DFT results

substitutional N_O defect at the (010) 180° domain wall of Pca2_1 Hf0.5Zr0.5O2, with the tetragonal pattern reversed and the polar layers in register, which is locally Pbca, cations ordered in planes that alternate along c, at +1% biaxial strain across the polar axis, charge -1, defect at (0.25, 0.25, 0.25) of the non-polar parent's cell, 4-fold O site, one defect per 53 Å² of wall, wall moving with oxygen crossing the cation plane by PBEsol on r²SCAN+rVV10 geometries (remark: not checked against measurements; uncorrected for its images' field, which can attract the wall) → ΔE‡ of the domain-wall step through the defect, easier direction 0.777 eV, activation energy for the domain wall to step through the defect (harder direction) 0.787 eV, highest overall energy barrier for domain-wall motion past the defect in the easier direction 0.833 eV, highest overall energy barrier for domain-wall motion past the defect in the harder direction 0.855 eV
the reaction Ni(dmap)2* → Ni(CH3N(CH3)CH2C(CH3)O)(dmap)* + H* on Si-terminated NiSi2(111), dmap: 1-dimethylamino-2-propoxide by harmonic transition-state theory on rev-vdW-DF2 (remark: this method missed its lab check on barriers; only an estimate, as no saddle converged) → log₁₀ of the forward rate constant kf (s⁻¹) at 200 °C 9.0, log₁₀ of the forward rate constant kf (s⁻¹) at 300 °C 9.9, log₁₀ of the forward rate constant kf (s⁻¹) at 400 °C 10.6, lg(k_rev/s⁻¹) at 300 °C, site-normalised, unit coverages -4.6, log10 of the probability of reaction per surface impingement from the gas at 300 °C 0.0
Y,Gd-codoped t-Hf0.5Zr0.5O2 (P42/nmc) with 6.25% Y and 6.25% Gd on the cation sublattice and 3.12% of O sites vacant for charge compensation, fully relaxed, single Hf14Zr14Y2Gd2O62 SQS by HSE06 hybrid DFT (remark: not checked against measurements; the tetragonal cell is distorted, and is tetragonal only on average; nearer to cubic than to tetragonal; 4f levels left out) → calculated band gap (counting any defect levels) 5.65 eV
N2O/hydroxylated bixbyite Y2O3(111), bridging OH density 3.1 nm⁻², molecular adsorption, coverage 0.52 nm⁻² by r²SCAN+rVV10 → E_def,surf 0.02 eV, deformation energy of the adsorbate 0.00 eV, adsorbate-surface interaction energy relative to the deformed fragments -0.41 eV, nonlocal vdW term of the adsorption energy -0.18 eV, zero-point vibrational energy difference upon adsorption 0.02 eV, maximum harmonic frequency of the adsorbate 2338 cm-1
diamond cubic silicon, Mn_i–B_Si, charge 0, spin 2, about Cs symmetry, nucleus: Si with 1 B at 2.08 Å and 3 Si at 2.39 Å, 4.32 Å from the atom with the most spin by DD-PBE0 on HSE06 geometries (remark: the isotropic part lacks core polarization) → A_iso(²⁹Si) -10.5 MHz, ²⁹Si anisotropic hyperfine parameter b (with A∥ = a + 2b) -0.69 MHz
nickel monoaluminide (space group No. 221), step running along the [1-11] direction on the (110) facet, vicinal (6 5 -1), 12.9 Å terraces, step height 1 ML, no reconstruction, Al site with CN = 8 for r_cut = 2.98 Å by DFT (PBEsol) → displacement Δz from the ideal bulk site along the outward normal of the vicinal surface -0.06 angstrom, average relative bond-length change Δd/d_bulk -0.7 %
gaseous In(NCO)3 by PBE0-D3(BJ) → molecular dipole 0.01 D, orbital energy of the HOMO -9.02 eV, calculated HOMO/LUMO gap, ΔEH-L 6.46 eV, vibrational zero-point energy 103.7 kJ/mol, entropy at 298 K and standard pressure 448 J/(mol K), calculated harmonic wavenumber of the strongest IR absorption band 2323 cm-1
ZnO (P63mc) with Y on 6.25% of the Zn sites (2.6×10²¹ cm⁻³), periodic array of neutral dopants, at the undoped r2SCAN lattice, no spin-orbit coupling by TASK on r²SCAN geometries (remark: not checked against measurements) → energy shift upon doping of the lowest component of the split valence band maximum -0.600 eV, Bloch spectral weight of the lowest level of the split VBM 9 %, ΔE on doping of the 2nd-lowest split VBM level 0.017 eV, weight of the second-lowest split VBM level in the spectral function 76 %